Simulation summary

harmonic transition-state theory on RPBE//rev-vdW-DF2 run on Si₂H₆_ads → 2 SiH₃_ads on Ru(0001) (initial acac coverage 1.9 nm⁻²), 1.59 nm² cell, acac: acetylacetonate (remark: the barrier may be too high, as the path starts above the reactants' lowest state; an earlier saddle may be higher) finished: log10 of the reactive sticking coefficient at 300 °C, neglecting site blocking by the layer = 0.0
harmonic transition-state theory on r2SCAN+rVV10//rev-vdW-DF2 run on H₂O* → OH* + H* on Mo(110) precovered with 12.5 CO/nm², 1.12 nm² cell (remark: the same calculation in rev-vdW-DF2 missed its lab check on clean surfaces' barriers; any barrier to entering the layer is left out) finished: log10 of the reactive sticking coefficient at 300 °C, neglecting site blocking by the layer = -0.6
harmonic transition-state theory on RPBE//rev-vdW-DF2 run on reaction Ir(C2H4)2(Cp)* → Ir(C2H4)2* + (Cp)* on Ir(211) precovered with 5.5 H per nm², 1.82 nm² cell (remark: the barrier may be far too high, as the path may not begin at the reactant's lowest pose; may be too fast, as any rise to the separated fragments isn't counted) finished: log10 of the reactive sticking coefficient at 300 °C, neglecting site blocking by the layer = -17.9
harmonic transition-state theory on rev-vdW-DF2 run on bond scission in RhH(PF₃)₄* to give RhH(PF₃)₃* and PF₃* on Rh(111) with a pre-existing NH adlayer of density 5.7 nm⁻², 1.57 nm² cell (remark: this method missed its lab check on clean surfaces' barriers; any barrier to entering the layer is left out; may be too fast, as any rise to the separated fragments isn't counted) finished: log10 of the reactive sticking coefficient at 300 °C, neglecting site blocking by the layer = -0.4